Computed values

| Crystal | Symmetry | System | Theory | Remark | Result |
|---|---|---|---|---|---|
| Sn3Mg | I4/mmm, tetragonal | - | r2SCAN | - | lattice constant a 4.682 Å; lattice constant c 9.302 Å |
| TbNi4Au | F-43m | neutral Au-on-Ni antisite, 24-atom cell | PBEsol | - | mean outward shift of the defect site's first shell of neighbours 0.074 Å; largest shift of a host atom 0.083 Å |
| Al3PtY4 | Pmm2, orthorhombic | point defect Va_Al^{0} (site 1 of 3), 32-atom cell, from the pure elements | PBEsol | - | defect formation energy 1.3 eV |
| Rb2CrF5 | P4/mmm | - | HSEsol | - | calculated widest gap near the Fermi level 5.051 eV; calculated gap between filled and empty levels 5.051 eV; largest spin moment on one atom 2.534 μB |
| TiRuAgAl | I-4m2 | (100) surface, 7.5 Å film | PET-OMAD-S (machine-learned potential) | - | surface energy 1.8 J/m2 |
| Co8WNbTa2 | P3m1, trigonal | point defect W_Ta^{0} (next to 12 Co, 3 Ta and 1 W), 36-atom cell | PBEsol | - | density of states within about 0.4 eV of the Fermi level 1.470 states/eV per atom; net spin moment of the cell 0.000 μB; largest spin moment on one atom 0.000 μB; spin polarisation near the Fermi level -11.14 % |
| TaHf3Sb4 | R3, rhombohedral | - | mBEEF | doubtful | energy of mixing from HfSb and TaSb in the P213 structure -3.716 meV/atom |
| AlNi2TaGe2 | I4mm, tetragonal | - | HSEsol | doubtful: the cell and its end members may not have kept one structure | energy of mixing from TaNi2Al3 and TaNi2Ge3 in the P4/mmm structure -52.12 meV/atom |
| Mo2WNbSe8 | Cm, monoclinic | - | LDA | - | density of states within about 0.4 eV of the Fermi level 0.338 states/eV per atom |
| (0001)-oriented Au3Pd surface | P63/mmc, hexagonal | 9.4 Å film | r2SCAN | doubtful | work function 5.2 eV |
| NiRu2Hf3 | P4/mmm, tetragonal | - | r2SCAN | - | volume 17 Å³/atom |
| AlCuAg2 | P4mm, tetragonal | point defect Sn_Al, 1 in 8 | optPBE-vdW | doubtful: it includes the strain energy of another functional's geometry | substitution energy 1.0 eV |
| Co2La2Mg | P4/mbm, tetragonal | - | r2SCAN | - | lattice constant a 7.392 Å; lattice constant c 4.081 Å; density 6.256 g/cm³; mean distance to the nearest neighbour 2.678 Å; shortest distance between two atoms 2.190 Å |
| HgNaCsF6 | P312, trigonal | - | LDA | - | density of states within about 0.2 eV of the Fermi level 1.197 states/eV per atom |
| Sn2Ga2Y3 | C2/m, monoclinic | - | HSE06 | - | elastic Debye temperature 289.2 K |
| Co8MoNb2Ta | P3m1, trigonal | point defect Ir_Co (site 2 of 4), 1 in 24 | r2SCAN | - | density of states within about 0.4 eV of the Fermi level 1.193 states/eV per atom; spin polarisation near the Fermi level -19.30 %; net spin moment of the cell 35.48 μB; largest spin moment on one atom 1.652 μB |
| In4Au3 | C2/m, monoclinic | - | HSE06 | - | density of states within about 0.4 eV of the Fermi level 0.315 states/eV per atom |
| Ga3Pd2Y2 | C2/m, monoclinic | point defect Va_Pd^{0}, 28-atom cell, from the pure elements | PET-OMat-S (machine-learned potential) | - | defect formation energy 2.0 eV |
| AlIn4P4Sb | I-4m2, tetragonal | point defect Ge_P (next to 4 In), 1 in 12 | WC | doubtful: it includes the strain energy of another functional's geometry | substitution energy 1.0 eV |
| V2GaC | R-3m | - | PBEsol | - | energy of formation -0.5 eV/atom |
| (10-11)-oriented Ag2Pt3 surface | R-3m, rhombohedral | 9.6 Å film | r2SCAN | - | surface energy 1.6 J/m2 |
| Cu2ZnGeSe4 | Fmm2 | - | r2SCAN | - | median energy of the optical transitions 3.301 eV |
| Ta3MoC2 | P3m1 | neutral Ta vacancy (site 2 of 3), 24-atom cell, from the pure elements | SevenNet-0 (machine-learned potential) | - | defect formation energy 3.9 eV |
| BiGaIr2Nb2 | I-42d, tetragonal | - | r2SCAN | doubtful | hole mass (harmonic mean over directions) 0.533 m_e |